an added argon atom in amorphous TiSi (in one cell, at the most stable site, with nearby atoms Ti 2.50, Ti 2.67, Si 3.13 Å away) was studied in r2SCAN meta-GGA (remark: a most stable site has a host atom moved to another place, and a lower one may have been missed; a learned potential made the glass), where its vibrational frequency of Ar in the fixed host (lowest of three modes) equals 166 cm⁻¹, its vibrational frequency of Ar in the fixed host (middle of three modes) equals 186 cm⁻¹ and its vibrational frequency of Ar in the fixed host (highest of three modes) equals 213 cm⁻¹.
Within r2SCAN meta-GGA, an added argon atom in amorphous Ti37Al27C36 (in one cell, at the most stable site, with nearby atoms Al 2.62, Ti 2.66, Ti 2.72, Ti 2.80, C 2.81, C 2.97, C 2.97 Å away) (remark: a most stable site has a host atom moved to another place, and a lower one may have been missed; a learned potential made the glass) is found to have a vibrational frequency of Ar in the fixed host (lowest of three modes) of 153 cm⁻¹, a vibrational frequency of Ar in the fixed host (middle of three modes) of 178 cm⁻¹ and a vibrational frequency of Ar in the fixed host (highest of three modes) of 231 cm⁻¹.